Calculated properties

[rMS-RPBEl] Ge2Si3C2 [Cm], neutral Ge vacancy (site 3 of 4), 42-atom cell: density of electronic states g(E) within roughly 0.4 eV on either side of the Fermi level = 0.211 states/eV per atom
[PBEsol] LaGd₅PtMg₂ [Amm2]: magnetization M = 4.24 μB/atom
[PET-OMat-S (machine-learned potential)] Sc₄Ni₄GaSi₃ [P2/m]: Voigt–Reuss–Hill shear modulus = 74.91 GPa, Young's modulus (Voigt–Reuss–Hill average) = 186.8 GPa, highest phonon frequency at q = 0 for the cell used in the calculation = 399.9 cm^-1, alloy formation enthalpy from the Imma parent compounds ScNiGa and ScNiSi = 2.601 meV atom⁻¹, Poisson's ratio (Voigt–Reuss–Hill average) = 0.246, longitudinal wave velocity of the polycrystalline aggregate = 6.407 km s⁻¹
[r2SCAN] VPtGa [Cmcm], v_Pt×, 24-atom cell, from the pure elements: ΔE_f = 2.33 eV